According to DD-PBE0 on HSE06 geometries, Cd on Ga's site next to Sc on Ga's site in wurtzite GaN (P63mc) (charge 0, spin 1/2, about Cs symmetry, nucleus: Ga with 4 N at 1.94 to 1.95 Å, 4.37 Å from the atom with the most spin, mean of 2 alike) (remark: the isotropic part lacks core polarization) has a gallium-69 contact hyperfine constant of -11.4 MHz and a ⁶⁹Ga anisotropic hyperfine parameter b (A∥ = a + 2b) of 0.81 MHz.
At the PBEsol on HSE06 geometries level, a substitutional Ag impurity at the Ga site in GaAs (charge -1, spin 1/2, about C1 symmetry, nucleus: Ga with 4 As at 2.43 to 2.47 Å, 2.43 Å from the atom with the most spin) (remark: sensitive to the k-mesh; the isotropic part lacks core polarization) shows a gallium-69 contact hyperfine constant of -11.8 MHz and a ⁶⁹Ga anisotropic hyperfine parameter b (A∥ = a + 2b) of 2.14 MHz.
At the DD-PBE0 on HSE06 geometries level, a defect pair of a substitutional Cd impurity at the Ga site and a H interstitial in GaP (charge -1, spin 1/2, about C3v symmetry, nucleus: Ga with 4 P at 2.33 to 2.37 Å, 7.75 Å from the atom with the most spin, mean of 3 alike) (remark: this charge is never the stable one; the isotropic part lacks core polarization) shows a gallium-69 contact hyperfine constant of 46.7 MHz and a ⁶⁹Ga anisotropic hyperfine parameter b (A∥ = a + 2b) of 1.63 MHz.
According to PBEsol on HSE06 geometries, a substitutional W impurity at the Ga site in monoclinic InGaZnO4 (P2/m) (Ga and Zn ordered in rows, charge +1, spin 1, about Cs symmetry, nucleus: Ga with 5 O at 1.86 to 2.17 Å, 3.36 Å from the atom with the most spin, mean of 2 alike) (remark: the isotropic part lacks core polarization) has a gallium-69 contact hyperfine constant of 46.6 MHz and a ⁶⁹Ga anisotropic hyperfine parameter b (A∥ = a + 2b) of 0.55 MHz.
According to DD-PBE0 on HSE06 geometries, Ga on Zr's site next to a vacancy of O in monoclinic ZrO2 (P21/c) (charge -2, spin 1/2, on the O site with 3 Zr at a mean 2.09 Å, about C1 symmetry, nucleus: Ga with 2 O at 1.93 to 2.14 Å, part of the defect, 2.99 Å from the atom with the most spin) (remark: the isotropic part lacks core polarization) has a gallium-69 contact hyperfine constant of -167 MHz and a ⁶⁹Ga anisotropic hyperfine parameter b (A∥ = a + 2b) of 11.5 MHz.
According to r²SCAN on HSE06 geometries, Ca on Ga's site next to a vacancy of Ga in beta-Ga2O3 (C2/m) (charge -1, spin 1/2, on the Ga site with 4 O at a mean 1.84 Å and the Ga site with 6 O at a mean 2.00 Å, about C1 symmetry, nucleus: Ga with 4 O at 1.80 to 1.97 Å, 2.71 Å from the atom with the most spin) (remark: the isotropic part lacks core polarization; in a test radical the isotropic part was over 25% off the all-electron value) has a gallium-69 contact hyperfine constant of -55.9 MHz and a ⁶⁹Ga anisotropic hyperfine parameter b (A∥ = a + 2b) of -1.96 MHz.
According to PBEsol on HSE06 geometries, a defect pair of a substitutional Ga impurity at the Al site and a substitutional La impurity at the Al site in α-Al2O3 (charge -1, spin 1/2, about C1 symmetry, nucleus: Ga with 5 O at 1.98 to 2.26 Å, part of the defect and with the most spin) (remark: this charge is never the stable one; the isotropic part lacks core polarization) has a gallium-69 contact hyperfine constant of 7501 MHz and a ⁶⁹Ga anisotropic hyperfine parameter b (A∥ = a + 2b) of 6.52 MHz.